the fragmentation of Ru(CH3C(CH2)CH3)Cl3 into RuCl3 and CH3C(CH2)CH3 (all adsorbed) on the aluminum-terminated (100) facet of RuAl was studied in harmonic transition-state theory on r²SCAN+rVV10//rev-vdW-DF2 (remark: the same calculation in rev-vdW-DF2 missed its lab check on barriers; only an estimate, as no saddle converged), where its log10 of the forward rate constant in s⁻¹ (200 °C) equals 1.3, its log10 of the forward rate constant in s⁻¹ (300 °C) equals 3.8 and its log10 of the forward rate constant in s⁻¹ (400 °C) equals 5.5. the reaction Ru(hfac)2(CO)* → Ru(hfac)2* + CO* on Ru(0001) (hfac: hexafluoroacetylacetonate) was studied in rev-vdW-DF2 (remark: a much lower path may exist), where its Ru-C distance in the transition state (breaking bond) equals 3.31 Å, its magnitude of the transition state's imaginary frequency (rigid slab) equals 33 cm-1, its net Bader charge on the adsorbate in the transition state equals -1.24 e and its zero-point correction to the forward barrier equals 0.00 eV. Within r²SCAN+rVV10, tetragonal (P42/nmc) ZrO2 with Ca on 3.12% of the cation sites, compensating vacancies on 1.56% of the O sites and uncompensated vacancies on 1.56% of the O sites (stress-free, one quasi-random Zr31CaO62 cell) is found to have a density of 5.968 g/cm³ and an effective polar phonon frequency of 213 cm-1. the gas-phase reaction [NiI2]2 → 2 NiI2 was studied in a collision-limit estimate on r²SCAN-D4//PBE0-D3(BJ) (remark: not checked against measurements; a ground state's spin is unsure), where its log10 of an upper bound on the high-pressure rate constant in s⁻¹ (200 °C) equals 3.6, its log10 of an upper bound on the high-pressure rate constant in s⁻¹ (300 °C) equals 6.1 and its log10 of an upper bound on the high-pressure rate constant in s⁻¹ (400 °C) equals 7.8. An O atom (bonded to 2 In and 1 Ga; to 3 In and 1 Ga without the defect; 3.24 Å from the defect) at an O vacancy holding one H (charge -1; as H on metal; the missing O was bonded to 2 In, 1 Ga and 1 Zn; nearest metals Zn at 2.1 Å, Ga at 2.2 Å, In at 2.6 Å, Ga at 3.2 Å and In at 3.2 Å) in a-InGaZnO4 at a low density of 4.75 g/cm³ was studied in r2SCAN meta-GGA (remark: not checked against measurements; a learned potential made the glass; it may ionize in a larger cell; metals trap two of the electrons, and in HSE06 such forms are almost never as stable as charge +1; includes a lasting rearrangement of the glass; without the cell's charged background, about 0.2 eV higher per unit of positive charge; with the core hole its sign may differ), where its initial-state O 1s binding-energy shift (relative to its element's mean in the defect-free film) equals -0.26 eV and its initial-state O 1s binding-energy shift (relative to the same atom without the defect) equals -0.01 eV. Within r2SCAN meta-GGA, a N substitutional on O (N_O) in anatase (O2Ti) (lowest-energy configuration for each charge state) (remark: not checked against measurements) is found to have a relaxation volume (charge -1, Fermi level at the valence band top) of 1.4 Å³, a relaxation volume (charge -1, Fermi level at the conduction band bottom) of 2.0 Å³, a slope of the formation energy with tensile biaxial strain in the (001) plane (charge -1, Fermi level at the valence band top) of -82 meV/%, a slope of the formation energy with tensile strain under uniaxial stress along [100] (charge -1, Fermi level at the valence band top, minimum over orientations) of -55 meV/% and a slope of the formation energy with tensile strain under uniaxial stress along [100] (charge -1, Fermi level at the valence band top, maximum over orientations) of -12 meV/%. Within PBEsol + dilute-defect thermodynamics, Au on the Al site (Au_Al) in AlAu in P21/m (2e Al sublattice, 1st-neighbour Au at 2.61 Å, β = 92°) (remark: not checked against measurements) is found to have an effective formation energy at low temperature (stoichiometric crystal) of 0.95 eV. Within HSE06 hybrid DFT, O vacancy in the vicinity of the a-SiO2/a-HfO2 interface (2.0 Å into the amorphous HfO2 from interface 1, total charge 0, reaction: among the atoms of the O vacancy + H2, a step that breaks Hf-H, Hf-O, Hf-H, Hf-O, Hf-O and Hf-H and forms Hf-O, Hf-H, Hf-O, Hf-O, Hf-O, Hf-O, Hf-H, Hf-H and O-Si) (remark: one path at one site in one model; may include a change elsewhere in the stack; the start differs between HSE06 and r2SCAN; not checked against measurements) is found to have an energy of the initial state relative to the neutral site alone and H2 in the gas of -0.53 eV. Within ωB97X-D3(BJ), gaseous Hf(OMe)4(CO)⁻ (doublet, anion of: carbonyltetramethoxohafnium) is found to have a highest Hirshfeld spin population on one methoxo ligand of 0.02 and a Hirshfeld spin population on the carbonyl ligand of 0.73. Within r2SCAN meta-GGA, orthorhombic Pca2₁ ZrO2 ((111) thin film, -2% biaxial misfit strain, collective polarization reversal with the roles of the polar and spacer layers interchanged) (remark: not checked against measurements) is found to have a switching barrier of 30.6 meV per formula unit and a spontaneous polarization (half the charge switched along c) of 56.1 μC/cm². CH3NH2* → CH3NH* + H* on W(110) was studied in RPBE//rev-vdW-DF2 (remark: not checked against measurements), where its reaction energy (each species adsorbed separately) equals -0.65 eV. SrCo2Al9 in P6/mmm (r2SCAN structure) was studied in HSE06 + Boltzmann transport with a constant mean free path (remark: the same calculation in r2SCAN missed its lab check), where its apparent carrier density from the size of the mean Hall coefficient at 295 K equals 0.581 ×10²² cm⁻³ and its Hall mobility at 295 K per nm of mean free path equals 3.17 cm²/(V s). Within ωB97M-V/SMD//B3LYP-D4, the aqueous cleavage of the Si-H bond of Si(GeH3)3-H (a cluster model of SiGe) by OH⁻ (3 further explicit waters, etchant at 1 mol/L, associative path) (remark: this method missed its lab check) is found to have a gas-phase electronic part of the Gibbs energy barrier at 25 °C of -58.8 kJ/mol, a continuum solvation part of the Gibbs energy barrier at 25 °C of 74.7 kJ/mol, a zero-point part of the Gibbs energy barrier at 25 °C of 4.5 kJ/mol, a thermal enthalpy part of the Gibbs energy barrier at 25 °C of -2.1 kJ/mol and an entropic (-TΔS) part of the Gibbs energy barrier at 25 °C of 60.2 kJ/mol. atomic Cl adsorbed on Ni-terminated δ-Ni2Si(100) (axes b < a < c) was studied in rev-vdW-DF2, where its shortest bond from adsorbate Cl to surface Ni equals 2.29 Å. the gas-phase dissociation InH3(NCMe)⁻ (in loosely held pieces) → InH2(NCMe)⁻ (as loosely held pieces) + H (NCMe: acetonitrile) was studied in ωB97M-V//ωB97X-D3(BJ) (remark: not checked against measurements), where its dissociation energy at 0 K equals 2.17 eV. Within optB88-vdW//rev-vdW-DF2, MoOI2 on Si-terminated Mo5Si3(110) (remark: the same calculation in rev-vdW-DF2 missed its lab check) is found to have an adsorption energy (negative if bound) of -4.67 eV and a formation energy (against Mo(s), HI(g), H2O(g) and H2(g)) of -4.02 eV. A surface Si atom (bonded to 3 Si, and to Cl of the adsorbate; 1.6 Å below the adsorbate-free surface's top heavy atom) beside reacted HfCl4 (split into Cl3FHf (with F from the slab, on F) and Cl (on Si)) on Si(111) slab with every first-layer Si singly terminated by F (surface coverage 0.87 nm⁻²) was studied in HSE06 ΔSCF on r²SCAN+rVV10 geometries (remark: its lab check passed, but had no case like this; an idealized termination; other products may be lower), where its core-level Si 2p3/2 binding energy (from the vacuum level of the adsorbate-free surface, calibrated to one measured line) equals 106.93 eV and its core-level Si 2p3/2 binding-energy shift (relative to the substrate's own line) equals 0.75 eV. SiI2OCH3(a) → CH3O(a) + SiI2(a) at the Si-terminated NbSi2(10-12) surface was studied in rev-vdW-DF2, where its O-Si distance in the transition state (breaking bond) equals 2.75 Å, its magnitude of the transition state's imaginary frequency (rigid slab) equals 9 cm-1, its net Bader charge on the adsorbate in the transition state equals -0.93 e and its zero-point correction to the forward barrier equals -0.02 eV. A Hf vacancy (V_Hf) in monoclinic HfO2 (charge -1, spin 1/2, about C1 symmetry, nucleus: O with 1 O at 1.32 Å and 2 Hf at 2.17 to 2.36 Å, 1.32 Å from the atom with the most spin) was studied in r²SCAN on HSE06 geometries (remark: the state is in doubt), where its quadrupole coupling eQVzz/h of ¹⁷O equals -13.9 MHz and its net spin on the atom (in its Voronoi cell) equals 0.311 electrons. Within CCSD(T)//ωB97X-D3(BJ), the gas-phase dissociation RhI → Rh + I (remark: not checked against measurements; includes a large, rough spin-orbit shift; a ground state's spin is unsure; an atom's spin-orbit lowering may be too small) is found to have a bond dissociation energy at 0 K of 2.57 eV. Within B2GP-PLYP-D3(BJ)//ωB97X-D3(BJ), the gas-phase dissociative electron attachment e⁻ + InMe2(dmp) → InMe(dmp)⁻ + CH3 (dmp: 3-dimethylaminopropyl) (remark: not checked against measurements) is found to have a thermochemical threshold energy at 0 K of 1.93 eV. w-AlN:Nd with Nd at 16.7% of cation sites (zero external stress, random alloy modelled by one Al40Nd8N48 SQS) was studied in DFT-LDA (remark: the same calculation in r2SCAN+rVV10 missed its lab check), where its optical permittivity perpendicular to c equals 5.42 and its optical permittivity along c equals 5.53. Within r²SCAN+rVV10, one Au adatom on unsupported puckered single-layer SnS is found to have a most stable charge with Fermi level in mid gap of 0.00 e. Within DFT (PBEsol), the band of the umbrella of SiH3 bonded to O (one mode per cell) at the reacting site after the step O-H* + SiH3(NiPr2) → O-SiH3* + HNiPr2 on OH-terminated amorphous SiO2 (4.1 OH nm⁻²) (1.5 nm² supercell) (remark: not checked against measurements; one small patch, and a learned potential made the glass; the product may have lower forms; rough, from few k-points) is found to have an infrared intensity (per cell, summed over both in-plane directions) of 240 km/mol.